Crystal & Symmetry & Method & Result \\
\hline
Ca₅As₃H & P6₃/mcm & DFT-r2SCAN & Vzz at the As nucleus 3.68 ×10²¹ V/m²; η of the EFG at As 0.96; As NQCC (absolute value) 27.6 MHz; highest nuclear quadrupole resonance frequency of arsenic 15.8 MHz; Vzz at the H nucleus 0.054 ×10²¹ V/m²; η of the EFG at H 0.00 \\
C₈H₆N₂O₂ & P-1 & r2SCAN+rVV10 & electron density-of-states effective mass 4.4 m_e; effective DOS Nc (T = 300 K) 2.3e+20 per cm³; energy separation between the two lowest conduction bands 0.00 eV; effective mass of a hole (m*h) 4.7 m_e; hole DOS effective mass 5.5 m_e; effective DOS Nv (T = 300 K) 3.2e+20 per cm³ \\
Hf2Rh9Sn & P4/mmm & DFT-r2SCAN & imaginary part of the dielectric constant due to interband transitions at 3 eV 20; imaginary part of the dielectric constant due to interband transitions at 5 eV 10 \\
Rb₃NaCe₃Se₈ & R-3m & r2SCAN+rVV10 & E(VB) − E(VB−1) 0.02 eV \\
Mg₃HfAu₄ & P4/mmm & DFT-r2SCAN & log-log slope of magnetic moment versus volume -2.02; bulk modulus 99.3 GPa \\
E-phase TiNiSi & - & DFT-r2SCAN & Drude plasma energy ħΩ_p 1.02 eV; root-mean-square Fermi velocity 2.28 ×10⁵ m/s; resistivity–mean free path product (ρλ) 113 ×10⁻¹⁶ Ω m²; min. plasma freq. 0.86 eV; ħω_p (max) 1.22 eV; product of bulk resistivity and mean free path (ρ0λ) along the optimal axis 81.8 ×10⁻¹⁶ Ω m² \\
LiDyP4O12 & C2/c & DFT-r2SCAN & stiffness coefficient c11 135 GPa; stiffness coefficient c12 12.6 GPa; stiffness coefficient c13 38.8 GPa; stiffness coefficient c22 141 GPa; stiffness coefficient c23 36.0 GPa; stiffness coefficient c33 114 GPa \\
RbCuMgSe₂ & Cmme & r2SCAN+rVV10 & mh* (∥ a) 0.75 m_e; mh* along c 2.1 m_e; hole effective mass along [010] 15 m_e \\